First-principles data

Compound	Case	Method	Remark	Mo-I distance in the transition state (breaking bond) [Å]	Magnitude of the transition state's imaginary frequency (rigid slab) [cm-1]	Net Bader charge on the adsorbate in the transition state [e]	Zero-point correction to the forward barrier [eV]
elementary step MoI$_4$* → MoI$_3$* + I* on Mo$_3$Si(110) (Si termination) with N(CH$_3$)$_2$ pre-adsorbed at 3.7 per nm²	1.35 nm² of surface per periodic cell	rev-vdW-DF2	the barrier may be too high, as the path starts above the reactants' lowest state; the layer rearranges into a higher form than its reference, and a lower one may exist; the search may have missed a lower arrangement of the layer	3.80	17	-0.88	-0.01